DFT results

At the DFT (r2SCAN) level, PrRhO3 in Pnma (remark: 4f levels left out) shows an energy above the convex hull of 0.0 meV atom⁻¹ and a density of 7.83 g/cc.